Relaxed structures from a DFT study of Pt on Ge's site at the 90° Shockley partial in Ge (Fd-3m)

They can include metastable forms and reference structures, such as a clean host or a free molecule. Learned potentials proposed many of the starting structures, and made any amorphous part.

The defect in the dipole's cell (Ge575Pt, charge +1), relaxed in r2SCAN:
576
Lattice="19.6782 -19.7375 0.0104 21.9969 19.7375 -0.0297 0 0 16.0607" pbc="T T T"
Ge 20.498 -16.852 0.01
Ge 22.782 -16.017 0.011
Ge 22.692 -13.557 0.008
Ge 18.056 -12.729 0.008
Ge 24.973 -12.693 0.007
Ge 11.007 -10.293 0.01
Ge 18.023 -10.262 0.006
Ge 24.948 -10.25 0.005
Ge 20.345 -9.447 0.006
Ge 20.378 -6.983 0.008
Ge 27.275 -6.995 -0.001
Ge 15.732 -6.159 0.001
Ge 22.703 -6.162 0.006
Ge 29.585 -6.197 0.026
Ge 8.611 -6.143 0.007
Ge 29.65 -3.759 0.032
Ge 15.835 -3.689 0.003
Ge 22.813 -3.7 0.006
Ge 36.23 -3.632 0.046
Ge 3.817 -2.876 0.023
Ge 18.208 -2.88 0.003
Ge 25.146 -2.876 -0.004
Ge 18.525 -0.426 0.011
Ge 1.123 0.418 0.026
Ge 20.86 0.416 -0.009
Ge 7.672 2.92 -0.005
Ge 21.156 2.87 0.004
Ge 14.359 3.018 0.017
Ge 30.622 3.588 0.027
Ge 23.503 3.701 -0.001
Ge 37.834 3.723 -0.016
Ge 16.662 3.762 0.006
Ge 30.65 6.091 0.007
Ge 16.723 6.2 0.012
Ge 23.613 6.164 0.001
Ge 32.997 6.939 -0.022
Ge 19.027 7.006 0.005
Ge 25.953 6.975 -0.001
Ge 25.984 9.445 0
Ge 12.164 9.466 -0.006
Ge 19.046 9.457 0.015
Ge 14.463 10.265 0.037
Ge 21.35 10.283 0
Ge 28.316 10.261 0.007
Ge 21.31 12.743 0.003
Ge 28.288 12.74 -0.004
Ge 23.615 13.566 -0.004
Ge 23.506 16.028 -0.005
Ge 18.866 16.873 0.01
Ge 3.488 -0.41 0.079
Ge 7.949 0.451 0.071
Ge 14.438 12.704 0.077
Ge 16.689 13.618 0.051
Ge 31.973 -3.002 0.187
Ge 13.926 0.64 0.275
Ge 32.462 -0.63 0.606
Ge 11.604 0.648 1.303
Ge 34.798 -0.699 1.475
Ge 11.042 3 1.842
Ge 12.197 -6.083 1.941
Ge 12.232 -3.578 1.875
Ge 24.347 0.406 1.935
Ge 8.723 7.075 1.941
Ge 17.037 -16.856 2.017
Ge 19.334 -16.017 2.019
Ge 19.229 -13.557 2.013
Ge 26.127 -13.52 1.999
Ge 14.503 -12.792 2.01
Ge 21.534 -12.733 2.013
Ge 14.501 -10.295 2.006
Ge 21.502 -10.273 2.011
Ge 28.389 -10.235 1.986
Ge 16.84 -9.462 2.016
Ge 30.709 -9.477 2.012
Ge 9.838 -9.435 2.02
Ge 23.807 -9.439 2.014
Ge 16.876 -6.982 2.021
Ge 23.838 -6.986 2.013
Ge 30.711 -7.048 2.023
Ge 9.843 -6.925 2.01
Ge 19.221 -6.17 2.017
Ge 26.15 -6.169 2.005
Ge 5.025 -3.687 2.034
Ge 19.331 -3.701 2.022
Ge 26.25 -3.715 2.004
Ge 21.681 -2.875 2.01
Ge 28.566 -2.911 2.03
Ge 7.349 -2.827 2.042
Ge 14.677 -2.817 1.987
Ge 21.974 -0.419 1.991
Ge 28.827 -0.448 1.952
Ge 17.492 0.421 2.04
Ge 39.353 0.414 1.983
Ge 4.263 2.891 2.011
Ge 17.72 2.88 2.018
Ge 24.662 2.861 1.993
Ge 34.172 3.536 1.978
Ge 27.056 3.647 1.983
Ge 20.042 3.703 2.012
Ge 6.51 3.772 1.979
Ge 13.272 3.895 1.998
Ge 27.13 6.129 1.994
Ge 34.159 6.057 1.981
Ge 20.148 6.162 2.012
Ge 13.299 6.301 2.015
Ge 29.492 6.923 2.032
Ge 15.61 7.03 2.02
Ge 22.467 6.994 2.007
Ge 29.507 9.428 2.012
Ge 15.611 9.459 2.036
Ge 22.499 9.457 2.009
Ge 17.901 10.285 2.017
Ge 24.82 10.28 2.004
Ge 17.851 12.735 2.031
Ge 24.792 12.748 2.005
Ge 20.142 13.557 2.009
Ge 27.113 13.581 2.004
Ge 20.022 16.009 2.005
Ge 22.307 16.848 2.001
Ge 22.004 19.313 1.992
Ge 33.017 -6.247 2.133
Ge 15.178 -0.385 2.086
Ge 4.666 0.437 2.084
Ge 31.718 2.76 2.096
Ge 33.096 -3.807 2.22
Pt 35.332 -2.93 2.16
Ge 7.079 -0.356 2.194
Ge 31.131 0.345 2.402
Ge 11.74 -0.357 3.607
Ge 35.734 0.252 3.715
Ge 11.127 -2.765 3.909
Ge 38.146 -0.479 3.916
Ge 27.674 0.382 3.927
Ge 35.474 2.764 3.94
Ge 9.884 3.849 3.862
Ge 9.868 6.271 3.925
Ge 20.508 -16.852 4.025
Ge 22.789 -16.011 4.028
Ge 15.714 -13.597 4.012
Ge 22.689 -13.558 4.021
Ge 18.038 -12.76 4.018
Ge 24.978 -12.727 4.017
Ge 11.005 -10.302 4.022
Ge 18.016 -10.289 4.018
Ge 24.942 -10.281 4.015
Ge 20.339 -9.464 4.018
Ge 27.238 -9.464 4.001
Ge 13.333 -9.428 4.004
Ge 20.377 -6.999 4.018
Ge 27.241 -7.035 4.011
Ge 13.35 -6.923 3.984
Ge 29.556 -6.303 4.022
Ge 22.698 -6.167 4.018
Ge 8.681 -6.055 4.028
Ge 15.713 -6.131 4.025
Ge 29.598 -3.899 4.007
Ge 22.809 -3.708 4.012
Ge 15.789 -3.648 4.034
Ge 8.666 -3.533 4.022
Ge 3.79 -2.886 4.031
Ge 18.184 -2.864 4.03
Ge 25.133 -2.886 4.006
Ge 3.468 -0.421 4.031
Ge 25.359 -0.428 3.98
Ge 1.14 0.421 4.003
Ge 20.875 0.415 4.033
Ge 28.168 2.815 4.028
Ge 14.294 2.907 3.983
Ge 21.168 2.871 4.015
Ge 7.618 3.014 4.013
Ge 16.607 3.708 4.021
Ge 23.516 3.698 4.001
Ge 37.789 3.663 3.978
Ge 16.7 6.163 4.027
Ge 23.624 6.167 4.008
Ge 32.996 6.926 3.999
Ge 19.009 6.981 4.017
Ge 25.968 6.981 3.999
Ge 12.155 7.058 4.02
Ge 19.037 9.435 4.021
Ge 12.146 9.475 4.031
Ge 26.001 9.461 4.005
Ge 21.34 10.269 4.018
Ge 28.34 10.296 4.011
Ge 21.3 12.728 4.015
Ge 28.336 12.793 4.005
Ge 23.603 13.553 4.01
Ge 23.491 16.011 4.001
Ge 18.79 16.791 3.983
Ge 36.232 -3.957 4.114
Ge 18.503 -0.41 4.087
Ge 14.034 0.445 4.065
Ge 30.613 3.572 4.134
Ge 30.644 6.079 4.071
Ge 14.458 10.213 4.057
Ge 14.452 12.628 4.102
Ge 16.75 13.392 4.119
Ge 31.839 -2.996 4.212
Ge 8.045 0.626 4.298
Ge 31.247 -0.65 4.717
Ge 10.355 0.637 5.34
Ge 28.925 -0.636 5.742
Ge 34.904 -0.486 5.895
Ge 39.332 0.389 5.915
Ge 10.919 2.978 5.871
Ge 17.008 -16.88 6.016
Ge 19.311 -16.036 6.027
Ge 19.217 -13.572 6.028
Ge 26.12 -13.512 6.039
Ge 14.549 -12.746 6.018
Ge 21.523 -12.746 6.029
Ge 14.524 -10.265 6.008
Ge 21.491 -10.286 6.028
Ge 28.383 -10.261 6.006
Ge 23.796 -9.459 6.022
Ge 30.683 -9.468 6.045
Ge 9.835 -9.442 6.031
Ge 16.857 -9.449 6.022
Ge 16.89 -6.978 6.021
Ge 23.819 -7.009 6.025
Ge 9.841 -6.937 6.032
Ge 19.232 -6.168 6.024
Ge 26.127 -6.205 6.019
Ge 12.19 -6.091 6.007
Ge 26.201 -3.769 6.013
Ge 5.009 -3.709 6.027
Ge 19.345 -3.705 6.023
Ge 12.218 -3.588 5.984
Ge 28.509 -3.018 5.997
Ge 21.693 -2.874 6.021
Ge 7.312 -2.822 6.018
Ge 21.988 -0.419 6.033
Ge 24.323 0.423 6.008
Ge 4.266 2.899 6.025
Ge 17.707 2.872 6.031
Ge 24.638 2.877 6.019
Ge 34.317 3.646 5.99
Ge 13.23 3.736 6.001
Ge 20.038 3.694 6.021
Ge 27.01 3.687 6.013
Ge 6.518 3.79 6.042
Ge 34.23 6.13 5.994
Ge 13.265 6.181 6.013
Ge 20.146 6.158 6.026
Ge 27.11 6.158 6.018
Ge 8.73 7.043 5.959
Ge 15.574 6.975 6.039
Ge 22.469 6.982 6.018
Ge 29.465 6.963 6.045
Ge 22.499 9.446 6.022
Ge 29.496 9.453 6.026
Ge 24.821 10.265 6.016
Ge 24.787 12.733 6.013
Ge 20.151 13.54 6.032
Ge 27.105 13.562 6.011
Ge 20.017 15.998 5.999
Ge 22.307 16.842 6
Ge 22.022 19.313 5.97
Ge 30.682 -7.046 6.056
Ge 32.982 -6.282 6.105
Ge 35.181 -2.958 6.082
Ge 14.632 -2.816 6.067
Ge 6.798 -0.385 6.127
Ge 4.495 0.431 6.063
Ge 17.321 0.427 6.097
Ge 31.993 2.795 6.124
Ge 15.596 9.412 6.063
Ge 17.91 10.189 6.061
Ge 17.901 12.614 6.096
Ge 32.958 -3.861 6.176
Ge 14.895 -0.348 6.204
Ge 32.636 0.383 6.413
Ge 10.225 -0.39 7.62
Ge 27.945 0.347 7.841
Ge 10.848 -2.803 7.916
Ge 36.041 0.367 7.872
Ge 9.888 3.839 7.913
Ge 20.497 -16.858 8.036
Ge 22.781 -16.021 8.04
Ge 15.731 -13.57 8.031
Ge 22.69 -13.56 8.037
Ge 18.049 -12.74 8.037
Ge 24.971 -12.696 8.037
Ge 11.007 -10.298 8.036
Ge 18.019 -10.27 8.035
Ge 24.945 -10.252 8.035
Ge 13.343 -9.454 8.018
Ge 20.342 -9.452 8.035
Ge 27.248 -9.436 8.012
Ge 13.376 -6.965 7.997
Ge 20.376 -6.987 8.037
Ge 27.269 -6.995 8.029
Ge 15.731 -6.159 8.03
Ge 22.702 -6.164 8.034
Ge 8.609 -6.142 8.037
Ge 8.522 -3.667 8.028
Ge 15.835 -3.689 8.033
Ge 22.815 -3.701 8.031
Ge 3.816 -2.879 8.046
Ge 18.209 -2.88 8.032
Ge 25.149 -2.877 8.02
Ge 18.524 -0.425 8.041
Ge 25.522 -0.43 7.952
Ge 38.342 -0.444 7.972
Ge 1.119 0.41 8.048
Ge 20.858 0.418 8.02
Ge 28.209 2.814 7.979
Ge 35.52 2.807 8.005
Ge 7.67 2.917 8.025
Ge 21.154 2.873 8.036
Ge 14.358 3.016 8.05
Ge 23.501 3.702 8.029
Ge 37.822 3.698 8.009
Ge 16.662 3.757 8.039
Ge 30.65 6.089 8.033
Ge 16.724 6.193 8.048
Ge 23.61 6.165 8.032
Ge 9.863 6.261 7.968
Ge 32.999 6.931 8.001
Ge 12.163 7.032 8.014
Ge 19.035 6.98 8.049
Ge 25.952 6.975 8.03
Ge 25.981 9.446 8.03
Ge 12.158 9.453 8.024
Ge 21.354 10.274 8.035
Ge 28.314 10.262 8.037
Ge 21.321 12.734 8.037
Ge 28.286 12.741 8.026
Ge 23.622 13.562 8.027
Ge 23.506 16.022 8.012
Ge 18.893 16.824 8.021
Ge 29.576 -6.195 8.054
Ge 36.328 -3.815 8.057
Ge 29.608 -3.749 8.056
Ge 3.486 -0.414 8.106
Ge 7.947 0.448 8.1
Ge 30.622 3.585 8.054
Ge 19.061 9.422 8.067
Ge 14.46 10.244 8.067
Ge 14.434 12.676 8.105
Ge 16.725 13.487 8.051
Ge 31.913 -2.986 8.197
Ge 13.925 0.639 8.306
Ge 32.485 -0.641 8.689
Ge 11.603 0.647 9.335
Ge 34.797 -0.633 9.712
Ge 12.232 -3.577 9.905
Ge 11.042 3 9.873
Ge 17.042 -16.853 10.038
Ge 19.338 -16.016 10.046
Ge 19.231 -13.556 10.042
Ge 26.122 -13.526 10.029
Ge 14.503 -12.794 10.037
Ge 21.535 -12.732 10.042
Ge 14.501 -10.296 10.033
Ge 21.501 -10.273 10.04
Ge 28.377 -10.249 10.016
Ge 16.84 -9.463 10.045
Ge 30.691 -9.495 10.039
Ge 9.838 -9.434 10.046
Ge 23.805 -9.44 10.043
Ge 30.684 -7.076 10.046
Ge 16.876 -6.982 10.05
Ge 23.835 -6.986 10.042
Ge 9.842 -6.925 10.038
Ge 19.222 -6.17 10.047
Ge 26.145 -6.169 10.036
Ge 12.197 -6.082 9.97
Ge 26.238 -3.715 10.035
Ge 21.686 -2.876 10.039
Ge 14.678 -2.817 10.018
Ge 21.972 -0.419 10.02
Ge 28.804 -0.445 9.977
Ge 24.343 0.406 9.965
Ge 39.365 0.419 10.001
Ge 4.261 2.886 10.041
Ge 24.66 2.861 10.023
Ge 34.17 3.534 10.001
Ge 27.054 3.647 10.013
Ge 6.507 3.768 10.009
Ge 13.272 3.895 10.03
Ge 27.129 6.129 10.024
Ge 34.157 6.056 10.006
Ge 13.299 6.301 10.046
Ge 22.468 6.992 10.043
Ge 8.715 7.066 9.97
Ge 29.506 9.429 10.039
Ge 22.501 9.457 10.047
Ge 24.821 10.28 10.038
Ge 24.793 12.748 10.04
Ge 20.153 13.552 10.044
Ge 27.114 13.58 10.036
Ge 20.053 16.005 10.028
Ge 22.33 16.847 10.026
Ge 22.013 19.311 10.024
Ge 32.972 -6.282 10.144
Ge 5.019 -3.688 10.064
Ge 19.335 -3.701 10.051
Ge 35.216 -3.016 10.058
Ge 28.547 -2.908 10.07
Ge 7.345 -2.827 10.073
Ge 15.178 -0.385 10.118
Ge 4.666 0.433 10.111
Ge 17.493 0.42 10.072
Ge 31.71 2.766 10.128
Ge 17.721 2.878 10.052
Ge 20.043 3.698 10.052
Ge 20.151 6.157 10.06
Ge 29.49 6.925 10.058
Ge 15.61 7.029 10.054
Ge 15.613 9.458 10.071
Ge 17.907 10.271 10.06
Ge 17.868 12.717 10.071
Ge 32.954 -3.857 10.201
Ge 7.079 -0.356 10.224
Ge 31.098 0.357 10.416
Ge 11.74 -0.357 11.638
Ge 35.757 0.37 11.798
Ge 11.127 -2.765 11.94
Ge 9.887 3.854 11.893
Ge 15.725 -13.576 12.04
Ge 18.047 -12.747 12.047
Ge 24.977 -12.728 12.047
Ge 11.004 -10.296 12.048
Ge 18.021 -10.279 12.048
Ge 24.939 -10.283 12.046
Ge 20.343 -9.459 12.048
Ge 27.232 -9.466 12.031
Ge 13.334 -9.427 12.032
Ge 20.379 -6.995 12.049
Ge 27.236 -7.038 12.043
Ge 13.351 -6.922 12.013
Ge 29.545 -6.307 12.049
Ge 22.7 -6.166 12.049
Ge 22.81 -3.708 12.046
Ge 25.133 -2.884 12.042
Ge 25.354 -0.425 12.012
Ge 38.169 -0.428 11.952
Ge 1.149 0.425 12.032
Ge 27.668 0.381 11.963
Ge 35.485 2.838 11.981
Ge 14.294 2.909 12.015
Ge 7.619 3.017 12.043
Ge 23.518 3.696 12.034
Ge 37.809 3.694 12.004
Ge 23.626 6.165 12.041
Ge 9.872 6.278 11.955
Ge 32.994 6.934 12.022
Ge 25.97 6.98 12.031
Ge 12.161 7.071 12.05
Ge 26.003 9.461 12.038
Ge 28.341 10.296 12.041
Ge 28.337 12.793 12.037
Ge 23.604 13.556 12.046
Ge 23.489 16.014 12.04
Ge 18.896 16.856 12.028
Ge 20.51 -16.848 12.054
Ge 22.79 -16.01 12.058
Ge 22.688 -13.557 12.051
Ge 8.682 -6.056 12.059
Ge 15.714 -6.131 12.055
Ge 29.569 -3.901 12.055
Ge 36.333 -3.765 12.082
Ge 15.791 -3.649 12.064
Ge 8.664 -3.534 12.052
Ge 3.791 -2.886 12.067
Ge 18.187 -2.866 12.06
Ge 3.474 -0.421 12.063
Ge 18.505 -0.412 12.119
Ge 14.034 0.446 12.096
Ge 20.878 0.41 12.067
Ge 28.163 2.815 12.059
Ge 21.171 2.866 12.051
Ge 16.607 3.71 12.054
Ge 30.642 6.088 12.098
Ge 16.7 6.166 12.061
Ge 19.007 6.991 12.062
Ge 12.154 9.491 12.058
Ge 19.031 9.452 12.073
Ge 14.467 10.246 12.083
Ge 21.338 10.272 12.055
Ge 14.448 12.67 12.121
Ge 21.299 12.732 12.055
Ge 16.718 13.53 12.084
Ge 31.796 -3.004 12.214
Ge 30.603 3.584 12.159
Ge 8.046 0.628 12.328
Ge 31.233 -0.646 12.711
Ge 10.357 0.64 13.371
Ge 28.925 -0.645 13.771
Ge 34.877 -0.413 13.914
Ge 10.922 2.982 13.902
Ge 17.015 -16.85 14.048
Ge 14.551 -12.736 14.048
Ge 14.526 -10.258 14.039
Ge 28.387 -10.255 14.034
Ge 12.192 -6.091 14.038
Ge 12.219 -3.588 14.014
Ge 28.505 -3.025 14.047
Ge 35.165 -2.873 14.041
Ge 24.326 0.421 14.044
Ge 39.355 0.425 13.951
Ge 13.232 3.744 14.031
Ge 27.01 3.687 14.046
Ge 34.302 3.691 14.016
Ge 13.268 6.192 14.043
Ge 27.113 6.157 14.05
Ge 34.223 6.16 14.025
Ge 8.733 7.048 13.989
Ge 22.47 6.982 14.05
Ge 24.822 10.267 14.048
Ge 24.787 12.736 14.048
Ge 27.106 13.562 14.043
Ge 22.037 19.327 14.003
Ge 19.321 -16.023 14.059
Ge 19.223 -13.561 14.059
Ge 26.122 -13.508 14.069
Ge 21.528 -12.74 14.06
Ge 21.493 -10.281 14.059
Ge 23.798 -9.457 14.054
Ge 30.688 -9.457 14.073
Ge 9.837 -9.442 14.061
Ge 16.86 -9.445 14.052
Ge 16.891 -6.975 14.052
Ge 23.821 -7.007 14.058
Ge 30.687 -7.035 14.08
Ge 9.843 -6.937 14.062
Ge 32.985 -6.254 14.134
Ge 19.234 -6.167 14.055
Ge 26.128 -6.204 14.052
Ge 26.197 -3.767 14.056
Ge 5.009 -3.708 14.062
Ge 19.346 -3.705 14.056
Ge 21.694 -2.876 14.055
Ge 7.313 -2.821 14.05
Ge 14.633 -2.816 14.097
Ge 21.992 -0.423 14.067
Ge 4.498 0.433 14.096
Ge 17.322 0.426 14.128
Ge 31.981 2.818 14.143
Ge 4.267 2.902 14.056
Ge 17.708 2.871 14.062
Ge 24.639 2.875 14.052
Ge 20.039 3.694 14.053
Ge 6.52 3.793 14.072
Ge 20.146 6.159 14.059
Ge 15.575 6.993 14.068
Ge 29.466 6.965 14.077
Ge 15.594 9.436 14.09
Ge 22.5 9.447 14.055
Ge 29.498 9.453 14.057
Ge 17.884 10.28 14.085
Ge 17.846 12.742 14.105
Ge 20.139 13.566 14.062
Ge 20.025 16.024 14.052
Ge 22.318 16.859 14.052
Ge 32.96 -3.828 14.175
Ge 6.801 -0.382 14.158
Ge 14.896 -0.348 14.234
Ge 32.598 0.409 14.408
Ge 10.226 -0.39 15.65
Ge 36.052 0.471 15.845
Ge 10.85 -2.803 15.946
Ge 27.959 0.345 15.875
Ge 9.89 3.844 15.943
Ge 13.344 -9.453 16.05
Ge 27.252 -9.434 16.043
Ge 13.377 -6.964 16.029
Ge 25.532 -0.431 15.988
Ge 38.34 -0.4 15.993
Ge 28.212 2.814 16.01
Ge 35.518 2.879 16.021
Ge 9.867 6.267 15.999
Ge 12.166 7.042 16.045
Ge 15.738 -13.55 16.065
Ge 8.525 -3.667 16.058
